F migration in bulk W by RPBE (remark: the same calculation in r2SCAN missed its lab check) => energy of the substitutional F above the most stable state of F there 0.00 eV, energy of the interstitial F above the most stable state of F there 0.81 eV
F diffusion along the coincidence interface of Rh(111) with N-terminated wurtzite AlN(000-1), matched at 4:3 surface cells, rotated by 30°, AlN strained by -0.1% and -0.1% by RPBE (remark: the same calculation in r2SCAN missed its lab check; an idealized interface) => energy of the substitutional F above the most stable state of F there 0.40 eV, energy of the pair of substitutional F and a vacancy on Rh sites above the most stable state of F there 0.00 eV